Simulation summary

| Crystal | Space group | Method | Remark | E_mix (ref. CdHgZn2S4 and CdHgZn2Se4, both R3m) [meV/atom] |
|---|---|---|---|---|
| Cd2Hg2Zn4Se7S | Pm | r²SCAN | doubtful: it includes the strain energy of another functional's geometry | -4.758 |
| monoclinic ordered Cd0.25Hg0.25Zn0.5Se0.125S0.875 | No. 6 | HSE | doubtful: it includes the strain energy of another functional's geometry | 0.065 |